crystal	space group	functional	remark	result
rhombohedral SbAsN6	R3	BLYP+D3(BJ)+SOC	-	reciprocal of the direction-averaged inverse hole effective mass 0.565 m₀; G_VRH 45.35 GPa; aggregate Young's modulus Y (VRH) 118.0 GPa; single-crystal elastic constant C11 117.1 GPa; single-crystal elastic constant C12 79.33 GPa
rhombohedral CsAgF2	R-3m	r²SCAN	doubtful	reciprocal of the direction-averaged inverse hole effective mass 4.587 m₀
MgHfF6	R-3	LDA	doubtful	reciprocal of the direction-averaged inverse hole effective mass 3.336 m₀
monoclinic K2InCl5	C2	GGA-PBEsol	-	reciprocal of the direction-averaged inverse hole effective mass 4.082 m₀; G_VRH 3.14 GPa; aggregate Young's modulus Y (VRH) 8.41 GPa; Poisson's ratio from the Hill-averaged bulk and shear moduli 0.340; longitudinal wave velocity of the polycrystalline aggregate 2.399 km/s
tetragonal LiGaS2	I-42d	GGA-PBEsol	-	reciprocal of the direction-averaged inverse hole effective mass 0.582 m₀; G_VRH 21.60 GPa; aggregate Young's modulus Y (VRH) 56.19 GPa; single-crystal elastic constant C11 66.18 GPa; single-crystal elastic constant C12 30.61 GPa; single-crystal elastic constant C13 41.49 GPa
trigonal ZrRuI6	P31m	LDA	doubtful	reciprocal of the direction-averaged inverse hole effective mass 6.513 m₀
tetragonal SrGaAlS4	P4/nbm	HLE16	-	reciprocal of the direction-averaged inverse hole effective mass 1.225 m₀
monoclinic ordered Sr0.25Ca0.75Se2	P2	r²SCAN	doubtful	reciprocal of the direction-averaged inverse hole effective mass 0.913 m₀
tetragonal LaYNb2O8	I-4	GGA-PBEsol	doubtful	reciprocal of the direction-averaged inverse hole effective mass 1.877 m₀
Be2HF3	C2	GGA-PBEsol	-	reciprocal of the direction-averaged inverse hole effective mass 1.871 m₀; G_VRH 15.88 GPa; aggregate Young's modulus Y (VRH) 34.38 GPa; max. Γ phonon freq. (computed cell) 1969 1/cm; enthalpy of mixing ΔH_mix from the I-42d end members BeH2 and BeF2 32.00 meV per atom; Poisson's ratio from the Hill-averaged bulk and shear moduli 0.083
BaYAgS2Se	Cmcm	GGA-PBEsol	-	reciprocal of the direction-averaged inverse hole effective mass 0.497 m₀
K2BaO2	P-3m1	LDA	doubtful	reciprocal of the direction-averaged inverse hole effective mass 4.836 m₀